DFT results

* gaseous ZrMe2, name: dimethylzirconium: ωB97X-D3(BJ) (remark: a ground state's spin is unsure) energy of zero-point vibrations 1.814 eV